InAl3Ga2N6 (indium aluminum gallium nitride) (Cm) / DFT-r2SCAN / energy of mixing ΔE_mix (reference states: InGa5N6 and InAl5N6, both in space group Cm): -1.585 meV atom⁻¹